| crystal | space group | case | functional | remark | result |
|---|---|---|---|---|---|
| intermetallic CaAuBi2 | P4/nmm | - | PET-MAD-S 1.6 (machine-learned potential) | - | V/N 27.1 Å³ per atom |
| intermetallic CrNi5Zn4 | P4/mmm | (110) surface, 3.6 Å film | HSEsol | - | near-Fermi-level density of states (DOS, window half-width ≈ 0.2 eV) 0.475 states/eV per atom |
| intermetallic MgNi2Ga | - | (110) thin film, about 8 Å thick, with In for the outermost Ga | DFT (PBEsol) | doubtful | near-Fermi-level density of states (DOS, window half-width ≈ 0.2 eV) 0.488 states/eV per atom |
| Sr2CuO3 | Immm | B substituting for Cu, 1 in 5 | DFT (PBEsol) | doubtful: the average over energy may be far from the value at the Fermi level itself, and can even change the other way | near-Fermi-level density of states (DOS, window half-width ≈ 0.4 eV) 0.110 states/eV per atom |
| HfO6RaSnSr | F-43m | Bi replacing Hf (BiHf), 1 in 4 | revTPSS | - | theoretical width of the largest electronic gap close to EF 2.464 eV; theoretical occupied-unoccupied gap 0.000 eV |
| intermetallic Ba2ZnSn | P2_1/m | (010) surface, 9.6 Å film | hybrid DFT (HSE06) | - | electron affinity (EA) 2.28 eV |
| Ta3O7F | Cmmm | (010) surface, 16.0 Å film | DFT (PBEsol) | - | valence band maximum below the vacuum level 5.60 eV |
| tantalum molybdenum silicide (TaMoSi) | - | (010) thin film, about 12 Å thick ({100} on the underlying tetragonal axes) | DFT (PBEsol) | - | cell length a 4.994 Å; b-axis length 6.004 Å; mean distance to the closest neighbouring atom 2.521 Å; separation of the outermost nuclei along the surface normal 10.44 Å |
| Au4InBiSb2 | I4/mmm | As substituting for Bi, 1 in 4 | hybrid DFT (HSE06) | - | substitution energy 0.26 eV |
| cesium yttrium cadmium bromide (CsYCdBr6) | P312 | neutral native Cs interstitial (Cs_i), 27-atom cell, from the pure elements | optPBE-vdW | doubtful: it includes the strain energy of another functional's geometry | formation enthalpy -1.31 eV |
| intermetallic Ti4AuZn | P4/mmm | (110) surface, 4.2 Å film | DFT (r2SCAN) | - | work function 4.10 eV |
| strontium zinc oxide (SrZnO2) | P3_121 | (10-10) surface, 6.5 Å film | hybrid DFT (HSE06) | - | surface formation energy 0.95 J/m² |
| In2AlN2As | Imm2 | (100) surface, 7.3 Å film | DFT (r2SCAN) | - | electron affinity (EA) 4.32 eV |
| AtHfN | - | O replacing N (ON) in a sheet, 1 in 8 | DFT (PBEsol) | doubtful | net spin magnetisation per cell 0.333 μB; max. atomic spin moment ms 0.020 μB |
| hafnium titanium sulfide (HfTi4S10) | P-3m1 | neutral Ti-site vacancy (VTi) (site 1 of 2), 45-atom cell, from the pure elements | PET-OMat-S+D3(BJ) (machine-learned potential) | - | formation enthalpy 5.70 eV |
| molybdenum tin selenide (Mo2SnSe6) | Cm | neutral antisite Sn on the Mo sublattice (SnMo) (site 2 of 2), 27-atom cell | hybrid DFT (HSE06) | doubtful: the cells may differ in a second way, such as a distortion that only some of them made, so their differences needn't come from the stated change | near-Fermi-level density of states (DOS, window half-width ≈ 0.4 eV) 0.088 states/eV per atom |